DFT results

Task: estimate the ωB97M-V/C-PCM//B3LYP-D4 result for Si–N bond cleavage by H3PO4 together with H3O⁺ in the silicon nitride cluster model Si(NH2)3-N(SiH3)2 in aqueous solution (3 further explicit waters, etchant at 1 mol/L, its parts already together, associative path) (remark: this method missed its lab check).
Answer: G_rel of the fifth TS (3 H transfers) at 25 °C, referenced to the free reactants -54.3 kJ mol⁻¹, free-energy difference at 25 °C (fifth intermediate, an adduct, minus separated reactants) -96.2 kJ mol⁻¹, Gibbs free energy of TS6 (Si-N bond cleavage) relative to the separated reactants at 25 °C -77.0 kJ mol⁻¹ and relative Gibbs energy of the post-reaction complex (25 °C, separated reactants as zero) -96.1 kJ mol⁻¹

Task: estimate the ωB97M-V/SMD//B3LYP-D4 result for the aqueous cleavage of the Si-Sn bond of SiH2(OH)-SnH3 (a cluster model of SiGeSn) by HF2⁻ (3 further explicit waters, etchant at 1 mol/L, associative path) (remark: this method missed its lab check).
Answer: G_rel of the fifth TS (2 H transfers) at 25 °C, referenced to the free reactants 6.3 kJ mol⁻¹ and relative Gibbs energy of the post-reaction complex (25 °C, separated reactants as zero) -92.9 kJ mol⁻¹

Q: What does PBE0-D3(BJ)/SMD//B3LYP-D4 give for aq. Br2 oxidation of Cd(OH)(H2O)2-SeH (Cd-Se bond, CdSe cluster model) (3 further explicit waters, etchant at 1 mol/L, multistep oxidation) (remark: this method missed its lab check; the vibrations don't confirm a saddle; includes the metal's uptake of water; the metal may hold too few waters)?
A: The Gibbs energy change from the separated reactants to the fifth transition state (Cd–Se bond rupture) at 25 °C is -110.5 kJ mol⁻¹.

Q: What does PBE0-D3(BJ)/SMD//B3LYP-D4 give for hydrolytic cleavage of the Ge–O bond in a Ge(OH)F2-OSiH3 cluster representing the oxide of SiGe in water (3 further explicit waters, in pure water, associative path) (remark: this method missed its lab check)?
A: The Gibbs energy change from the separated reactants to the fifth transition state (Ge–O bond rupture) at 25 °C is 19.8 kJ mol⁻¹ and the relative Gibbs energy of the post-reaction complex (25 °C, separated reactants as zero) is -1.8 kJ mol⁻¹.